First-principles data

Ge3Si2C(100) slab in No. 44, film 7.2 angstroms in thickness / GGA-PBE / computed E_gap: 0.0 eV